Computed values

compound  symmetry  method  DOS at the Fermi level [per eV per atom]
NiRh<sub>4</sub>Ir  Cmc2<sub>1</sub>, orthorhombic  r²SCAN  1.25
Ca<sub>4</sub>AgInN<sub>2</sub>  Amm2, orthorhombic  r²SCAN  0.24
TaW<sub>4</sub>Mo<sub>5</sub>  P4/mmm, tetragonal  r²SCAN  0.49
Ru<sub>2</sub>HfSi  Cmcm, orthorhombic  r²SCAN  0.57